HISS gives V_O defect in amorphous InGaZnO4 (site average) (remark: a learned potential made the glass; leaves out levels buried in the valence band, so may be too shallow; some of its traps are shallow in r2SCAN, and may ionise in a larger cell) an ε_def − E_CBM (occupied Kohn-Sham level), q = 0 of -1.77 eV.